Crystal	Symmetry	System	Functional	Remark	E<sub>surf</sub> [J m⁻²]
RaSiF<sub>6</sub>	F-43m	(551) surface	DFT-r2SCAN	-	0.3
V<sub>3</sub>Mn<sub>2</sub>C<sub>4</sub>	P-3m1	(0001) surface	DFT-r2SCAN	-	1.6
Ba<sub>2</sub>LaPaO<sub>6</sub>	Fm-3m	(210) surface	DFT-r2SCAN	-	0.7
KTlBr<sub>4</sub>	Pnna	(012) surface	r2SCAN+rVV10	-	0.2
Zr<sub>3</sub>Re<sub>3</sub>Si<sub>2</sub>B	P-62m	(20-21) surface	DFT-r2SCAN	-	2.7
TiMnH	Pmma	(301) surface	DFT-r2SCAN	-	1.9
(221)-oriented orthorhombic Hg2ScSn surface	Cmcm, no. 63	-	r2SCAN+rVV10	-	0.8
Cs10CrO5(N3)5F	P1	(1-11) surface, no spin	r2SCAN+rVV10	perhaps lowered by a distortion	0.3
In2SnTe	I-42d	(110) surface	r2SCAN+rVV10	-	0.5
CsK<sub>2</sub>CuGe<sub>4</sub>	Pnma	(001) surface	DFT-r2SCAN	-	0.3
CrPt	C2/m	(100) surface	DFT-r2SCAN	perhaps lowered by a distortion	1.7
Mn<sub>2</sub>WF<sub>7</sub>	C2	(11-1) surface	r2SCAN+U	-	0.6
LiScTe<sub>2</sub>	P-3m1	(01-12) surface	r2SCAN+rVV10	-	0.5
Remeika phase Ca<sub>3</sub>Rh<sub>4</sub>Sn<sub>13</sub>	-	(210) surface	DFT-r2SCAN	-	0.8
Sr<sub>2</sub>Th<sub>4</sub>H<sub>13</sub>	Pmm2	(110) surface	DFT-r2SCAN	-	0.9
SrCa<sub>2</sub>LaNiFeNb<sub>2</sub>O<sub>12</sub>	Cc	(010) surface	DFT-r2SCAN	-	1.6
TaMn<sub>2</sub>Fe<sub>6</sub>	I4<sub>1</sub>/amd	(102) surface	DFT-r2SCAN	-	2.5
scheelite ScVO<sub>4</sub>	-	(112) surface	DFT-r2SCAN	-	0.9
CsRbCu<sub>4</sub>F<sub>12</sub>	P2<sub>1</sub>	(100) surface	r2SCAN+rVV10	-	0.7
V2Fe4BeSi	P4/mmm	(100) surface, no spin	DFT-r2SCAN	-	3.4
NbFeCoGa	F-43m	(331) surface	DFT-r2SCAN	-	2.4
Co<sub>3</sub>Ga	P4/mmm	(111) surface	DFT-r2SCAN	-	2.0
KMnC<sub>4</sub>Sb	Immm	(001) surface	DFT-r2SCAN	-	0.1
FeMoF6	P-3m1	(11-20) surface	r2SCAN+U	-	0.7